First-principles data

Formula & Case & Method & Remark & Segregation energy at the most stable site, relative to a substitutional site in bulk Mo (negative = favorable segregation) [eV] \\
\hline
Fe at the Σ5 (310)[001] symmetric tilt grain boundary in bcc Mo & one solute atom per 0.78 nm² & r2SCAN & this method missed its lab check & -0.26 \\